Computed values

| Crystal | Case | Method | Remark | Voronoi spin population of the atom [electrons] | s-projected spin magnetization within the atom's PAW sphere [electrons] | Local p-channel spin population (PAW-sphere projection) [electrons] | Integrated d spin density inside the atomic PAW sphere [electrons] | f-projected spin magnetization within the atom's PAW sphere [electrons] |
|---|---|---|---|---|---|---|---|---|
| Si (elemental silicon) | (Sn_Si–N_i) defect complex, charge 0, spin 1/2, about Cs symmetry, nucleus: Sn with 4 Si at 2.55 to 2.64 Å, part of the defect, 3.22 Å from the atom with the most spin | hybrid DFT (HSE06) | sensitive to the k-mesh | 0.035 | 0.012 | -0.006 | 0.016 | 0.001 |